DFT results

1. SrAu7In2Si2 [C2/m]: r2SCAN width of hyperbolic range 0.00 eV, mean interband ε2 from 800 to 2500 nm 39
2. rhombohedral BaIn2La2Mg2 [R-3m]: r2SCAN width of hyperbolic range 0.00 eV, mean interband ε2 from 800 to 2500 nm 31